Computed values

We ran r²SCAN+D3(BJ) on CdPSe3 in R-3, #148 and found that its elastic constant C44 is 8.73 GPa and its νH is 0.256.
We ran PBEsol+D3 on P substituting for N (site 2 of 6) in ordered Ga0.5Al0.5N in Cm, #8 (1 of 12 replaced) (remark: doubtful: it includes the strain energy of another functional's geometry) and found that its ΔE_sub is 3.60 eV.
We ran PBEsol+D3(BJ) on the (10-10) wurtzite aluminum nitride surface (8.1-Å-thick slab) and found that its E_vac − E_CBM is 3.14 eV. When AlN (P63mc) is measured, the electron affinity is 1.9 eV.
We ran DFT-PBEsol on N substituting for S in hawleyite (cadmium sulfide) (1 of 16 replaced) and found that its ΔE_sub is 3.62 eV.